{"formula": "Sb in Ag at 375 °C and −1.4 GPa", "xc": "PBEsol barriers and modes in the five-frequency model", "remark": "positive pressure is hydrostatic tension", "log₁₀[D_solute/(cm² s⁻¹)]": -15.01}